Computed values

a mean-field microkinetic model on optB88-vdW//rev-vdW-DF2 (worse than guessing on published processes) predicts that thermal ALD of Co on Co(0001) from Co(iPr-amd)2, then AlH3(N(CH3)3) (doses: 10 Pa for 2 s then 100 Pa for 10 s, with 5 s purges, iPr-amd: N,N'-diisopropylacetamidinate) (remark: this model missed its lab check; the precursor already loosens a ligand as it lands; the model has no sink for the precursor's carbon, so any that stays limits growth; saturation is unsure, as dense layers rebuild the surface; the cycles deposit an excess of the co-reactant's metal, off the film's composition, with solid C favoured; the co-reactant alone keeps depositing its own metal) has a net Co growth per cycle (400 °C) of 1.2 atoms/nm².
a mean-field microkinetic model on r2SCAN+rVV10//rev-vdW-DF2 (worse than guessing on published processes) predicts that thermal ALD of CoSi2 on Si-terminated CoSi2(111) from Co2(CO)8, then SiH2Cl2 (doses: 10 Pa for 2 s then 100 Pa for 10 s, with 5 s purges) (remark: this model missed its lab check; growth from the precursor alone may be false; the model has no sink for the precursor's carbon, so any that stays limits growth; saturation is unsure, as dense layers rebuild the surface; unlimited, CVD-like growth from an endless supply of gas, off the film's composition, with solid C favoured) has a net Co growth per cycle (200 °C) of 0.17 atoms/nm², a net Co growth per cycle (300 °C) of 46 atoms/nm², a net Si growth per cycle (300 °C) of 0.027 atoms/nm² and a net Co growth per cycle (400 °C) of 2600 atoms/nm².